Calculated properties

scandium ruthenium phosphide (ScRu2P2) (I4/mmm, tetragonal) by G0W0 from r2SCAN -> G0W0 quasiparticle lifetime of electrons 2 eV above the Fermi level 6.8 fs, inelastic mean free path of electrons at 2 eV from one-shot GW 1.6 nm, inelastic mean free path of electrons at 5 eV from one-shot GW 0.9 nm, τh at 2 eV (G₀W₀) 8.6 fs, G0W0 hole inelastic mean free path at 2 eV 2.9 nm